Simulation summary

When Ba2La2AgAuSe2Te4 (Amm2) is calculated with HSE06, the calculated band-gap energy is 1.45 eV.
When SnNiAg2 (P4/mmm) is calculated with MACE-MPA-0 (machine-learned potential), the volume per atom is 17.2 A^3/atom.
We ran r2SCAN+rVV10 on Sn2As2Te5 (P-3m1) (+1% biaxial strain in the (0001) plane) and found that its lattice constant a is 4.270 angstrom, its c-axis length is 17.07 angstrom, its calculated density is 6.317 g/cm³, its mean nearest-neighbor separation is 2.986 angstrom, its shortest Te nearest-neighbour distance is 2.858 angstrom and its longest Te bond length in the first coordination shell is 3.138 angstrom.
When Ga4Sb3P (P-43m) is calculated with MS-PBEl, the heat of formation is -0.16 eV per atom.
When PtTi3N (Pm-3m) is calculated with MACE-MPA-0 (machine-learned potential), the VRH shear modulus G is 72.15 GPa, the E_Hill is 192.3 GPa, the elastic constant C11 is 296.6 GPa, the elastic constant C12 is 138.5 GPa, the elastic constant C44 is 67.88 GPa and the isotropic Poisson ratio (VRH) is 0.332.
When LaAgCdSb2 (P3m1) is calculated with optB88-vdW (remark: doubtful: the gap is so narrow that the bands may be inverted), the electron band mass is 0.27 m_e.
When Y2PtCu (Amm2) is calculated with PET-OMat-S (machine-learned potential), the heat of formation is -0.81 eV per atom.
When VCsS2 (C2/c) (-3% uniaxial deformation along [010]) is calculated with r²SCAN (remark: doubtful), the volume per atom is 29.9 A^3/atom.
We ran r²SCAN on Zr2Ta3CN4 (P3m1) and found that its room-temperature resistivity is 55.1 μΩ·cm.
We ran HSE06 on YZn2Ge (P4/mmm) (+0.8% biaxial strain in the (001) plane) and found that its lowest zone-center optical phonon frequency (negative if imaginary) is 60.83 cm⁻¹.
When GaInZrSc (P4mm) is calculated with SevenNet-l3i5 (machine-learned potential) (remark: doubtful: it relaxed to a cell whose proportions differ from the given one's by over 8%), the volume per atom is 20.8 A^3/atom.
We ran HSE06 on In4MgAgLa (P4/mmm) and found that its elastic constant C33 is 114.0 GPa, its elastic constant C44 is 32.02 GPa, its highest zone-center phonon frequency of the computed cell is 194.7 cm⁻¹, its enthalpy of mixing ΔH_mix from the P4/mmm end members LaAgIn5 and LaAgMg5 is -42.28 meV/atom, its isotropic Poisson ratio (VRH) is 0.259 and its longitudinal sound speed in the polycrystalline material is 3.716 km s⁻¹.
When SnAlY6C2 (Fm-3m) is calculated with HSE06 (remark: without LO-TO splitting), the maximum zone-center phonon frequency (no LO-TO splitting) is 499 cm⁻¹.
When AlAuTi (Cmcm) is calculated with r²SCAN, the lattice constant a is 4.420 angstrom, the b lattice parameter is 7.652 angstrom, the c-axis length is 5.753 angstrom, the calculated density is 9.279 g/cm³, the mean nearest-neighbor separation is 2.660 angstrom and the average distance d_avg from Ti to the 14 nearest atoms is 2.921 angstrom.
When CoInSn4 (P4/mmm) is calculated with PET-OMat-S (machine-learned potential), the lowest zone-center optical phonon frequency (negative if imaginary) is 12.96 cm⁻¹.
When CaHfBi2 (C2/m) is calculated with r2SCAN+SOC, the density of states within about 0.4 eV of the Fermi energy is 0.267 states/eV per atom.